First-principles data

[rev-vdW-DF2] the reaction BH2Br* → BHBr* + H* on Mo(321): B-H bond length in the transition state (breaking bond) = 1.90 Å, magnitude of the TS imaginary frequency with the slab atoms held fixed = 167 1/cm, transition-state net Bader charge of the adsorbate = -1.02 e, zero-point vibrational energy correction to the forward reaction barrier = -0.09 eV